Calculated properties

transition-state theory on optB88-vdW//r2SCAN+rVV10 (no better than guessing on published processes) run on clean Ru(0001) vs. SiOCH modelled as methylated a-SiO₂ with 2.8 Si-CH₃/nm² and 1.4 OH/nm², initial uptake of (benzene)(1,3-cyclohexadiene)ruthenium with no inhibitor, gas-phase precursor at a pressure of 10 Pa (remark: r2SCAN+rVV10 missed its lab check on sticking probabilities; first steps on ideal surfaces, not a film's selectivity; one patch of a glass that a learned potential made; the limits are for a further step that takes 1 s or no time; the slab may have a lower form; this approach missed its lab check on selectivity; uptake on Ru(0001) may be too high; uptake on SiOCH may be too low) finished: lower limit of log10 of the uptake rate on Ru(0001) over that on SiOCH (150 °C) = 7.2, lower limit of log10 of the uptake rate on Ru(0001) over that on SiOCH (250 °C) = 7.1, lower limit of log10 of the uptake rate on Ru(0001) over that on SiOCH (350 °C) = 6.9, upper limit of log10 of the uptake rate on Ru(0001) over that on SiOCH (150 °C) = 10.0, upper limit of log10 of the uptake rate on Ru(0001) over that on SiOCH (250 °C) = 11.8, upper limit of log10 of the uptake rate on Ru(0001) over that on SiOCH (350 °C) = 13.1